{"compound": "elementary step CCHCHCHCC* + * → CCCHCHCC* + H* on Mo(111)", "method": "harmonic transition-state theory on r2SCAN+rVV10//rev-vdW-DF2", "remark": "the same calculation in rev-vdW-DF2 missed its lab check on barriers", "log10 of the forward rate constant in s⁻¹ (200 °C)": 8.7, "log10 of the forward rate constant in s⁻¹ (300 °C)": 9.5, "log10 of the forward rate constant in s⁻¹ (400 °C)": 10.1, "log10 of the backward rate constant in s⁻¹ (300 °C, per site at unit coverages)": 2.3}
{"compound": "the reaction CH2CH(CH)O* → CH2CH(C)O* + H* on Rh(211)", "method": "harmonic transition-state theory on r2SCAN+rVV10//rev-vdW-DF2", "remark": "the same calculation in rev-vdW-DF2 missed its lab check on barriers; the slab's lower magnetic state isn't used", "log10 of the forward rate constant in s⁻¹ (200 °C)": 9.2, "log10 of the forward rate constant in s⁻¹ (300 °C)": 10.0, "log10 of the forward rate constant in s⁻¹ (400 °C)": 10.5, "log10 of the backward rate constant in s⁻¹ (300 °C, per site at unit coverages)": 4.5}
{"compound": "the reaction CHC(C)C* → CCC* + CH* on Ru(10-15)", "method": "harmonic transition-state theory on optB88-vdW//rev-vdW-DF2", "remark": "the same calculation in rev-vdW-DF2 missed its lab check on barriers", "log10 of the forward rate constant in s⁻¹ (200 °C)": 7.2, "log10 of the forward rate constant in s⁻¹ (300 °C)": 8.3, "log10 of the forward rate constant in s⁻¹ (400 °C)": 9.1, "log10 of the backward rate constant in s⁻¹ (300 °C, per site at unit coverages)": 0.4}
{"compound": "Co(CO)3(NO)(ads) → Co(CO)2(NO)(ads) + CO(ads) on CoSi2(111) (Si termination, Si precoverage 16.1 nm⁻²)", "system": "1.12 nm² surface supercell", "method": "harmonic transition-state theory on optB88-vdW//rev-vdW-DF2", "remark": "the same calculation in rev-vdW-DF2 missed its lab check on clean surfaces' barriers", "log10 of the forward rate constant in s⁻¹ (200 °C)": 2.0, "log10 of the forward rate constant in s⁻¹ (300 °C)": 4.0, "log10 of the forward rate constant in s⁻¹ (400 °C)": 5.4, "log10 of the backward rate constant in s⁻¹ (300 °C, per site at unit coverages)": 8.6, "log10 of the reaction probability per collision from the gas (300 °C)": -6.7}
{"compound": "acac loss from adsorbed SiClOC(CH3)(CHC(CH3)(O)), giving acac* + SiCl*, on Ni/Si-terminated NiSi(111)", "system": "acac: acetylacetonate", "method": "harmonic transition-state theory on rev-vdW-DF2", "remark": "this method missed its lab check on barriers; the barrier may be too low, as DFT didn't follow the whole path", "log10 of the forward rate constant in s⁻¹ (200 °C)": 7.7, "log10 of the forward rate constant in s⁻¹ (300 °C)": 8.8, "log10 of the forward rate constant in s⁻¹ (400 °C)": 9.6, "log10 of the backward rate constant in s⁻¹ (300 °C, per site at unit coverages)": 3.3}
{"compound": "CH3N(C)CH2CH2NCH3* dissociation to CH3N(C)CH2CH2NCH2* + H* on the NiAl(110) surface exposing both Al and Ni", "method": "harmonic transition-state theory on optB88-vdW//rev-vdW-DF2", "remark": "the same calculation in rev-vdW-DF2 missed its lab check on barriers", "log10 of the forward rate constant in s⁻¹ (200 °C)": 3.8, "log10 of the forward rate constant in s⁻¹ (300 °C)": 5.4, "log10 of the forward rate constant in s⁻¹ (400 °C)": 6.5, "log10 of the backward rate constant in s⁻¹ (300 °C, per site at unit coverages)": 6.0}
{"compound": "reaction of TiF4* with H* to form TiF3* and HF* on Si-terminated C49-TiSi2(021) (cell with a < c < b)", "method": "harmonic transition-state theory on optB88-vdW//rev-vdW-DF2", "remark": "the same calculation in rev-vdW-DF2 missed its lab check on barriers; only an estimate, as no saddle converged", "log10 of the forward rate constant in s⁻¹ (200 °C, per site at unit coverages)": -6.3, "log10 of the forward rate constant in s⁻¹ (300 °C, per site at unit coverages)": -2.9, "log10 of the forward rate constant in s⁻¹ (400 °C, per site at unit coverages)": -0.5}
{"compound": "H transfer from adsorbed cyclo[CH(SiH)CHCHCHCH] to the Si-terminated RhSi(011) surface (MnP type, indexed with b < a < c) to form adsorbed cyclo[CH(Si)CHCHCHCH]", "method": "harmonic transition-state theory on rev-vdW-DF2", "remark": "this method missed its lab check on barriers", "log10 of the forward rate constant in s⁻¹ (200 °C)": 9.2, "log10 of the forward rate constant in s⁻¹ (300 °C)": 9.9, "log10 of the forward rate constant in s⁻¹ (400 °C)": 10.4, "log10 of the backward rate constant in s⁻¹ (300 °C, per site at unit coverages)": 12.3}
{"compound": "splitting of surface-bound SiN into adsorbed nitrogen and silicon atoms on Al-terminated CuAl2(001) in the θ phase", "method": "harmonic transition-state theory on RPBE//rev-vdW-DF2", "remark": "the saddle has no imaginary mode on a rigid slab", "log10 of the forward rate constant in s⁻¹ (200 °C)": 10.2, "log10 of the forward rate constant in s⁻¹ (300 °C)": 10.8, "log10 of the forward rate constant in s⁻¹ (400 °C)": 11.1, "log10 of the backward rate constant in s⁻¹ (300 °C, per site at unit coverages)": 1.5}
{"compound": "the reaction Ti(N(CH3)2)(NH3)* → Ti(HN(CH3)2)(NH2)* on N/Ti-terminated TiN(100)", "method": "harmonic transition-state theory on rev-vdW-DF2", "remark": "this method missed its lab check on barriers", "log10 of the forward rate constant in s⁻¹ (200 °C)": 2.3, "log10 of the forward rate constant in s⁻¹ (300 °C)": 4.3, "log10 of the forward rate constant in s⁻¹ (400 °C)": 5.6, "log10 of the backward rate constant in s⁻¹ (300 °C)": 3.8}
{"compound": "decomposition of adsorbed CH3CHCH to adsorbed CH2CHCH and adsorbed H on the silicon-terminated (10-11) face of hexagonal MoSi2", "method": "harmonic transition-state theory on r2SCAN+rVV10//rev-vdW-DF2", "remark": "the same calculation in rev-vdW-DF2 missed its lab check on barriers", "log10 of the forward rate constant in s⁻¹ (200 °C)": 0.4, "log10 of the forward rate constant in s⁻¹ (300 °C)": 2.5, "log10 of the forward rate constant in s⁻¹ (400 °C)": 4.1, "log10 of the backward rate constant in s⁻¹ (300 °C, per site at unit coverages)": 1.0}
{"compound": "Co(CH2CHCH2)* dissociation to Co(CH2CHCH)* + H* on the CoSi(100) surface exposing both Co and Si", "method": "harmonic transition-state theory on rev-vdW-DF2", "remark": "this method missed its lab check on barriers", "log10 of the forward rate constant in s⁻¹ (200 °C)": 6.3, "log10 of the forward rate constant in s⁻¹ (300 °C)": 7.4, "log10 of the forward rate constant in s⁻¹ (400 °C)": 8.2, "log10 of the backward rate constant in s⁻¹ (300 °C, per site at unit coverages)": 11.4}
{"compound": "the reaction CH3CHCH2* → CH3CHCH* + H* on Si-terminated tetragonal WSi2(112)", "method": "harmonic transition-state theory on RPBE//rev-vdW-DF2", "log10 of the forward rate constant in s⁻¹ (200 °C)": 0.6, "log10 of the forward rate constant in s⁻¹ (300 °C)": 2.8, "log10 of the forward rate constant in s⁻¹ (400 °C)": 4.3, "log10 of the backward rate constant in s⁻¹ (300 °C, per site at unit coverages)": -2.0, "log10 of the reaction probability per collision from the gas (300 °C)": -10.7}
{"compound": "SiClN(CH3)2(ads) → N(CH3)2(ads) + SiCl(ads) on NbSi2(10-12) with Si termination", "method": "harmonic transition-state theory on optB88-vdW//rev-vdW-DF2", "remark": "the same calculation in rev-vdW-DF2 missed its lab check on barriers", "log10 of the forward rate constant in s⁻¹ (200 °C)": 9.3, "log10 of the forward rate constant in s⁻¹ (300 °C)": 10.0, "log10 of the forward rate constant in s⁻¹ (400 °C)": 10.6, "log10 of the backward rate constant in s⁻¹ (300 °C, per site at unit coverages)": 6.9}
{"compound": "dissociation of Al(CH3CH(CH3)O)I* into AlI* and CH3CH(CH3)O* on Al-terminated γ-TiAl(110)", "method": "harmonic transition-state theory on RPBE//rev-vdW-DF2", "log10 of the forward rate constant in s⁻¹ (200 °C)": 4.3, "log10 of the forward rate constant in s⁻¹ (300 °C)": 5.7, "log10 of the forward rate constant in s⁻¹ (400 °C)": 6.8, "log10 of the backward rate constant in s⁻¹ (300 °C, per site at unit coverages)": 8.3}
{"compound": "the reaction MoN(PF3)* → Mo(PF3)* + N* on Mo/N-terminated β-Mo2N(001)", "method": "harmonic transition-state theory on RPBE//rev-vdW-DF2", "log10 of the forward rate constant in s⁻¹ (200 °C)": 1.8, "log10 of the forward rate constant in s⁻¹ (300 °C)": 3.7, "log10 of the forward rate constant in s⁻¹ (400 °C)": 5.0, "log10 of the backward rate constant in s⁻¹ (300 °C, per site at unit coverages)": 4.5}
{"compound": "reaction AlH2(Cp)* → AlH(Cp)* + H* on Al-terminated RuAl(100)", "method": "harmonic transition-state theory on rev-vdW-DF2", "remark": "this method missed its lab check on barriers; the saddle has no imaginary mode on a rigid slab", "log10 of the forward rate constant in s⁻¹ (200 °C)": 3.0, "log10 of the forward rate constant in s⁻¹ (300 °C)": 4.8, "log10 of the forward rate constant in s⁻¹ (400 °C)": 6.1, "log10 of the backward rate constant in s⁻¹ (300 °C, per site at unit coverages)": 11.0, "log10 of the reaction probability per collision from the gas (300 °C)": 0.0}
{"compound": "reaction Zr(N(CH3)2)2* → Zr(CH3NCH2)(N(CH3)2)* + H* on Si-terminated ZrSi2(021) (axes c < a < b)", "method": "harmonic transition-state theory on optB88-vdW//rev-vdW-DF2", "remark": "the same calculation in rev-vdW-DF2 missed its lab check on barriers; the barrier may be too low, as DFT didn't follow the whole path", "log10 of the forward rate constant in s⁻¹ (200 °C)": 2.9, "log10 of the forward rate constant in s⁻¹ (300 °C)": 4.6, "log10 of the forward rate constant in s⁻¹ (400 °C)": 5.8, "log10 of the backward rate constant in s⁻¹ (300 °C, per site at unit coverages)": 2.4}
{"compound": "reaction C2* → 2 C* on Si-terminated HfSi(210) (axes b < c < a)", "method": "harmonic transition-state theory on r2SCAN+rVV10//rev-vdW-DF2", "remark": "the same calculation in rev-vdW-DF2 missed its lab check on barriers; the saddle has no imaginary mode on a rigid slab; the surface itself rearranges", "log10 of the forward rate constant in s⁻¹ (200 °C)": -6.5, "log10 of the forward rate constant in s⁻¹ (300 °C)": -3.0, "log10 of the forward rate constant in s⁻¹ (400 °C)": -0.6}
{"compound": "the reaction CHF2* → CF2* + H* on Ir(211)", "method": "harmonic transition-state theory on optB88-vdW//rev-vdW-DF2", "remark": "the same calculation in rev-vdW-DF2 missed its lab check on barriers; the saddle is mainly another motion than the bond's breaking", "log10 of the forward rate constant in s⁻¹ (200 °C)": 10.1, "log10 of the forward rate constant in s⁻¹ (300 °C)": 10.5, "log10 of the forward rate constant in s⁻¹ (400 °C)": 10.8, "log10 of the backward rate constant in s⁻¹ (300 °C, per site at unit coverages)": 3.9}
{"compound": "the reaction Al(N(CH3)2)2(Me-amd)* → Al(N(CH3)2)(Me-amd)* + N(CH3)2* on Al/Sc-terminated Al3Sc(111)", "system": "Me-amd: N,N'-dimethylacetamidinate", "method": "harmonic transition-state theory on RPBE//rev-vdW-DF2", "remark": "the barrier may be too low, as DFT didn't follow the whole path", "log10 of the forward rate constant in s⁻¹ (200 °C)": 7.7, "log10 of the forward rate constant in s⁻¹ (300 °C)": 8.5, "log10 of the forward rate constant in s⁻¹ (400 °C)": 9.2, "log10 of the backward rate constant in s⁻¹ (300 °C, per site at unit coverages)": 2.3, "log10 of the reaction probability per collision from the gas (300 °C)": -13.9}
{"compound": "dissociation of adsorbed HI into adsorbed H and I on Si-terminated Mo3Si(110)", "method": "harmonic transition-state theory on RPBE//rev-vdW-DF2", "log10 of the forward rate constant in s⁻¹ (200 °C)": 11.9, "log10 of the forward rate constant in s⁻¹ (300 °C)": 12.1, "log10 of the forward rate constant in s⁻¹ (400 °C)": 12.2, "log10 of the backward rate constant in s⁻¹ (300 °C, per site at unit coverages)": 5.1, "log10 of the reaction probability per collision from the gas (300 °C)": -2.9}
{"compound": "surface step RuCl2(CO)3(ads) → RuCl2(CO)2(ads) + CO(ads) on CsCl-structured RuSi(110) with mixed Ru/Si termination", "method": "harmonic transition-state theory on RPBE//rev-vdW-DF2", "log10 of the forward rate constant in s⁻¹ (200 °C)": 8.8, "log10 of the forward rate constant in s⁻¹ (300 °C)": 9.5, "log10 of the forward rate constant in s⁻¹ (400 °C)": 9.9, "log10 of the backward rate constant in s⁻¹ (300 °C, per site at unit coverages)": 2.7, "log10 of the reaction probability per collision from the gas (300 °C)": 0.0}
{"compound": "the reaction Al(N(CH3)2)3Cl* → Al(N(CH3)2)3* + Cl* on Al/Ir-terminated IrAl(110)", "method": "harmonic transition-state theory on r2SCAN+rVV10//rev-vdW-DF2", "remark": "the same calculation in rev-vdW-DF2 missed its lab check on barriers", "log10 of the forward rate constant in s⁻¹ (200 °C)": 3.1, "log10 of the forward rate constant in s⁻¹ (300 °C)": 4.9, "log10 of the forward rate constant in s⁻¹ (400 °C)": 6.2, "log10 of the backward rate constant in s⁻¹ (300 °C, per site at unit coverages)": 2.2}
{"compound": "AlH3Cl* dissociation to AlH3* + Cl* on the CoAl(110) surface exposing both Al and Co", "method": "harmonic transition-state theory on r2SCAN+rVV10//rev-vdW-DF2", "remark": "the same calculation in rev-vdW-DF2 missed its lab check on barriers; the slab's lower magnetic state isn't used", "log10 of the forward rate constant in s⁻¹ (200 °C)": 12.4, "log10 of the forward rate constant in s⁻¹ (300 °C)": 12.4, "log10 of the forward rate constant in s⁻¹ (400 °C)": 12.5, "log10 of the backward rate constant in s⁻¹ (300 °C, per site at unit coverages)": 9.4}
{"compound": "cleavage of hydrogen from surface-bound Ta(C2H5)(CH3)3Cl, with Ta(C2H4)(CH3)3Cl and H both staying adsorbed, on Al3Ta(110) terminated by aluminum", "method": "harmonic transition-state theory on r2SCAN+rVV10//rev-vdW-DF2", "remark": "the same calculation in rev-vdW-DF2 missed its lab check on barriers; the barrier may be far too high, as the path may not begin at the reactant's lowest pose; further bonds break past the saddle", "log10 of the forward rate constant in s⁻¹ (200 °C)": 4.1, "log10 of the forward rate constant in s⁻¹ (300 °C)": 5.6, "log10 of the forward rate constant in s⁻¹ (400 °C)": 6.7, "log10 of the backward rate constant in s⁻¹ (300 °C, per site at unit coverages)": 8.0}
{"compound": "elementary step AlH3(N(CH3)3)* → AlH2(N(CH3)3)* + H* over the Al-terminated Al3Ti(110) slab", "method": "harmonic transition-state theory on optB88-vdW//rev-vdW-DF2", "remark": "the same calculation in rev-vdW-DF2 missed its lab check on barriers", "log10 of the forward rate constant in s⁻¹ (200 °C)": 12.3, "log10 of the forward rate constant in s⁻¹ (300 °C)": 12.5, "log10 of the forward rate constant in s⁻¹ (400 °C)": 12.6, "log10 of the backward rate constant in s⁻¹ (300 °C, per site at unit coverages)": 11.3, "log10 of the reaction probability per collision from the gas (300 °C)": 0.0}
{"compound": "the reaction Ir(Me-amd)(CO)2* → Ir(CH3NC(CH2)NCH3)(CO)2* + H* on Si-terminated IrSi(011) (axes b < a < c)", "system": "Me-amd: N,N'-dimethylacetamidinate", "method": "harmonic transition-state theory on optB88-vdW//rev-vdW-DF2", "remark": "the same calculation in rev-vdW-DF2 missed its lab check on barriers", "log10 of the forward rate constant in s⁻¹ (200 °C)": 1.1, "log10 of the forward rate constant in s⁻¹ (300 °C)": 2.9, "log10 of the forward rate constant in s⁻¹ (400 °C)": 4.3, "log10 of the backward rate constant in s⁻¹ (300 °C, per site at unit coverages)": 4.2, "log10 of the reaction probability per collision from the gas (300 °C)": 0.0}